DFT (r2SCAN) run on La2MgIrO6 (P21/c, monoclinic) finished: bulk modulus = 159 GPa
r2SCAN+rVV10 run on CsY18N18 (Cmmm), no spin finished: density = 5.29 g/cm³, cohesive energy = 6.36 eV/atom, states at Fermi level = 0.078 per eV per atom
DFT (r2SCAN) run on GdCu18In9Ga8O36 (P3m1, trigonal) (remark: the magnetic order is undecided) finished: magnetic moment = 0.10 μB per atom
DFT (r2SCAN) run on hexagonal Mg2Ni finished: formation energy = -0.12 eV per atom; vs experiment: formation enthalpy = -12.4 kcal/mol (hexagonal, 298 K)